According to r²SCAN, the (311) surface of YScRu2 in Fm-3m (remark: on (311), C next to Ru and Y, H to Ru) has a r²SCAN barrier height E_b for dissociative chemisorption of gaseous CH₄ of 0.11 eV, a r2SCAN CH₄* dissociation barrier of 0.29 eV and a DFT-r2SCAN transition-state energy for bond cleavage in CH₄ of 0.11 eV.
According to r²SCAN, the (0001) surface plane of strontium calcium vanadium oxide (Sr₂Ca₃V₃O₁₃) in P6₃/m (remark: on (0001)) has a r²SCAN barrier height E_b for dissociative chemisorption of gaseous CH₄ of 0.00 eV.
At the r²SCAN level, the (001) surface plane of NaW₅ReAsTe₇ in P1 (remark: on the Na side of (001), next to Re) shows a r²SCAN barrier height E_b for dissociative chemisorption of gaseous CH₄ of 0.79 eV, a r2SCAN CH₄* dissociation barrier of 0.94 eV and a DFT-r2SCAN transition-state energy for bond cleavage in CH₄ of 0.79 eV.
At the r²SCAN level, the (001) surface plane of lanthanum nickel ruthenium silicide (La₄NiRu₂Si) in Pm (remark: on the second side of (001), C next to La, H to La and Ru) shows a r²SCAN barrier height E_b for dissociative chemisorption of gaseous CH₄ of 0.58 eV, a r2SCAN CH₄* dissociation barrier of 0.70 eV and a DFT-r2SCAN transition-state energy for bond cleavage in CH₄ of 0.58 eV.